DFT results

At the PET-OMat-S (machine-learned potential) level, MgZn2O3 (space group I4/mmm, tetragonal) (-1.5% uniaxial strain along [001]) shows an E_strain of 1.085 meV per atom and an applied uniaxial stress (σ > 0 for tension) of -2.300 GPa.
At the DFT (PBEsol) level, Hf2CN (space group P-6m2) shows a density of 13.40 g/cc, a mean nearest-neighbour distance of 2.254 angstrom, a unit-cell parameter a of 3.175 angstrom, a c-axis lattice parameter of 10.87 angstrom and a Hf-site bond length averaged over the 6 nearest neighbours of 2.283 angstrom.
According to revPBE, L11 PtCu (space group R-3m) has an electronic density of states near the Fermi level (within about 0.2 eV) of 0.428 states/eV per atom and a Fermi velocity averaged over the Fermi surface of 7.477 10⁵ m/s.
According to DFT (PBEsol), ZnIn2 (space group Fm-3m, cubic) has a C44 of 11.83 GPa, a free-carrier plasma energy averaged over all directions of 8.633 eV, a direction-averaged ρλ of 8.953 10⁻¹⁶ Ω m², a ν (Hill average) of 0.377, a polycrystalline longitudinal elastic wave velocity v_l of 3.077 km/s and a polycrystalline transverse sound velocity of 1.367 km/s.